DFT results

As monovacancy near the interface of Al2O3-capped, In-terminated InAs(001), 8.2 Å into the InAs from interface 2, the lower cation-terminated (001) face of InAs against Al2O3, at a site bonded to 4 In / HSE06 (remark: one site in one model; one charge is only metastable; this method missed its lab check) / optical (vertical) defect level for charge +1 → 0, referenced to the valence band edge of InAs: 1.08 eV / lattice relaxation energy following the vertical +1 → 0 transition: 0.34 eV / optical (vertical) defect level for charge 0 → +1, referenced to the valence band edge of InAs: 0.34 eV / lattice relaxation energy following the vertical 0 → +1 transition: 0.40 eV / offset ΔQ of the potential energy minima in the configuration coordinate diagram, +1/0: 9.0 amu^½ Å
α-cristobalite SiO2(101) with 4.9 single silanols per nm², reaction Ge-O-H* + AlMe3 → Ge-O-AlMe2* + CH4 (next cycle's ligand exchange; following O-H* + GeCl4 → O-GeCl3* + HCl and then O-GeCl3* + H2O → O-GeCl2(OH)* + HCl and then O-GeCl2(OH)* + H2O → O-GeCl(OH)2* + HCl and then O-GeCl(OH)2* + H2O → O-Ge(OH)3* + HCl; the grafted Ge is bonded to one O of the surface), 1.63 nm² cell / transition-state theory on RPBE//r²SCAN+rVV10 (remark: r2SCAN+rVV10 missed its lab check on barriers) / lg(r/s⁻¹) per vacant site for reaction from the gas phase at 400 °C and 1 Torr: -1.4 / decadic logarithm of the unimolecular rate constant (s⁻¹) for reaction of the adsorbed complex at 100 °C: 7.2 / decadic logarithm of the unimolecular rate constant (s⁻¹) for reaction of the adsorbed complex at 200 °C: 8.4 / decadic logarithm of the unimolecular rate constant (s⁻¹) for reaction of the adsorbed complex at 300 °C: 9.3 / decadic logarithm of the unimolecular rate constant (s⁻¹) for reaction of the adsorbed complex at 400 °C: 9.9
ferroelectric orthorhombic hafnium dioxide, carbon substitutional on oxygen paired with a silicon substitutional on hafnium, charge +1, at a 4-fold site of O, C1 symmetry, local vibrational mode: the 4th highest of 4 / r2SCAN (remark: may lie within the host's longitudinal optical band) / fraction of the mode's kinetic energy localized on the defect's Si atom: 0.27 / KE(O)/KE(mode) for O at 1.66 Å from defect Si (higher ratio of 2 such atoms): 0.23 / fraction of the mode's kinetic energy localized on the defect's C atom: 0.13 / fraction of the mode's kinetic energy on one O atom 1.68 Å from the defect Si atom: 0.13 / fraction of the mode's kinetic energy on one O atom 1.44 Å from the defect C atom: 0.07 / proportion of the vibrational mode's kinetic energy carried by an O neighbour 1.66 Å away from the Si of the defect (lesser share of 2 such neighbours): 0.04
α-quartz germanium oxide (P3121), nitrogen substitutional on oxygen, net spin 2 μB at charge +1 and 1 μB at charge 0 / HSE06 (remark: the same atoms are lower as another defect; such barriers missed their lab check, and real ones can be far lower) / Marcus barrier for electron capture in charge state +1: 1.09 eV / nonradiative hole capture barrier in the Marcus approximation, charge state 0 before capture: 0.00 eV